First-principles data

K3OBr in P4/mbm, (100) surface, 14.5 Å film by DFT-HSE06 => calculated bandgap 1.52 eV
InGeO3 in P-31m, (10-10) surface, 4.6 Å film by DFT-HSE06 => calculated bandgap 2.31 eV
CeCoGeH in P4/nmm, (101) surface, 10.4 Å film by DFT-HSE06 (remark: doubtful: the gap is so narrow that the bands may be crossed or inverted) => calculated bandgap 0.11 eV
MgHfBi, thin film exposing the (100) face, ~11 Å thick ({110} of the parent tetragonal lattice) by HISS => calculated bandgap 0.00 eV
Ca2Ir2GaSi in P4mm by DFT-PBEsol => calculated bandgap 0.00 eV
tetragonal Ti4NiZn in No. 123 by HISS => calculated bandgap 0.00 eV
TiTa2Ru4Al in R-3m, (11-20) surface, 10.9 Å film by HISS => calculated bandgap 0.00 eV
(0 0 1)-oriented orthorhombic Ti2MoC3 surface in No. 62, slab thickness = 9.1 Å by HSEsol => calculated bandgap 0.00 eV